Calculations on Ba2HfZrTe6 [Pmc21] with r2SCAN+rVV10 yield a volumetric mass density of 6.51 g/cc, a decomposition energy (negative if stable) of 0 meV atom⁻¹ and a cohesive energy (E_coh) of 4.67 eV per atom. With r2SCAN, we obtain for bismuth(III) phosphate (BiPO4) [I41/amd] a volumetric mass density of 6.43 g/cc, a decomposition energy (negative if stable) of 33 meV atom⁻¹ and a cohesive energy (E_coh) of 4.90 eV per atom. In the lab, BiPO4 (P21/m) shows a density of 6.323 g/cm³. With r2SCAN, we obtain for CsAgCd3S4 [R3m] a volumetric mass density of 4.93 g/cc, a decomposition energy (negative if stable) of 39 meV atom⁻¹ and a cohesive energy (E_coh) of 2.85 eV per atom. With PBE, we obtain for SrMgSi [P4/nmm] a volumetric mass density of 2.99 g/cc, a decomposition energy (negative if stable) of -78 meV atom⁻¹, a cohesive energy (E_coh) of 2.96 eV per atom and a DOS at the Fermi level of 0.06 per eV per atom.